near-interface oxygen vacancy in the Al₂O₃/As-terminated In₀.₅Ga₀.₅As(001) stack, 4.6 Å into the amorphous Al2O3 from interface 2, the lower As-terminated (001) face of In0.5Ga0.5As against Al2O3, at a site bonded to 3 Al, Fermi level at the VBM of In0.5Ga0.5As, against O2 molecules | HISS (remark: one site in one model; not checked against measurements) | E^f (q = 0): 6.83 eV